Simulation summary

formula; case; method; remark; energy of the transition state less that on the clean surface, both relative to the gas [eV]
dissociation of adsorbed CH3CH(CH3)OH into adsorbed CH3CH(CH2)OH and H on CH2CHCH2-precovered Ru(0001) (2.9 CH2CHCH2 per nm²); supercell area of 1.02 nm²; RPBE//rev-vdW-DF2; it binds differently on the clean surface; 0.89
reaction Rh(MeCp)(chd)* → Rh(MeCp)* + chd* on Rh(211) precovered with 11.2 H per nm²; 1.78 nm² cell, chd: 1,3-cyclohexadiene; rev-vdW-DF2; "this method missed its lab check on clean surfaces' barriers; DFT didn't follow the whole path; an earlier saddle may be higher; the clean surface's value is doubtful; it binds differently on the clean surface"; 1.54